crystal & space group & system & method & remark & result \\
\hline
ThGaSi & I-4m2 & (100) surface, 4.2 Å film & GGA-PBEsol & - & surface energy 1.38 J/m² \\
indium gallium selenide InGaSe$_2$ & P6$_3$mc, No. 186 & two-dimensional crystal, 4-layer stack & r2SCAN+rVV10 & doubtful & conduction band minimum below the vacuum level 4.22 eV \\